Computed values

At the DFT (PBEsol) level, trigonal Sc<sub>3</sub>AgAu<sub>2</sub>Al<sub>3</sub> (space group P31c, trigonal) (remark: doubtful) shows a mixing enthalpy with respect to P-62c ScAuAl and P-62c ScAgAl of 2.856 meV per atom.